Computed values

Ni2Si [Pnma], off-center F on Ni's site, the 4c Ni site whose nearest neighbor is Si at 2.32 Å by PBEsol (remark: not checked against measurements) -> formation energy relative to that of F's most stable site (extreme Ni-rich limit, where a native defect costs no energy) 0.89 eV, formation energy relative to that of F's most stable site (extreme Si-rich limit, where a native defect costs no energy) 0.20 eV, formation energy relative to that of F's most stable site (chemical potentials midway between their two extremes) 0.20 eV
ZrAl₃ [No. 139], off-center substitutional F at the Al site, D0_23-ordered, aluminum site at Wyckoff 4e by PBEsol (remark: not checked against measurements) -> formation energy relative to that of F's most stable site (extreme Al-rich limit, where a native defect costs no energy) 2.33 eV, formation energy relative to that of F's most stable site (extreme Zr-rich limit, where a native defect costs no energy) 0.24 eV, formation energy relative to that of F's most stable site (chemical potentials midway between their two extremes) 0.67 eV
PtSi [No. 62], off-center substitutional F at the Si site by PBEsol (remark: not checked against measurements; the crystal distorts easily, so it may depend on the cell; may depend on the cell's size) -> formation energy relative to that of F's most stable site (extreme Pt-rich limit, where a native defect costs no energy) 0.00 eV, formation energy relative to that of F's most stable site (extreme Si-rich limit, where a native defect costs no energy) 1.64 eV, formation energy relative to that of F's most stable site (chemical potentials midway between their two extremes) 0.67 eV
TiSi₂ [No. 63], off-center substitutional F at the Si site, 4c Si position, closest atom Si at 2.51 Å by RPBE (remark: not checked against measurements) -> formation energy relative to that of F's most stable site (extreme Ti-rich limit, where a native defect costs no energy) 0.21 eV, formation energy relative to that of F's most stable site (extreme Si-rich limit, where a native defect costs no energy) 0.93 eV, formation energy relative to that of F's most stable site (chemical potentials midway between their two extremes) 0.21 eV
Al [No. 225], F interstitial defect by PBEsol (remark: not checked against measurements) -> formation energy relative to that of F's most stable site 0.15 eV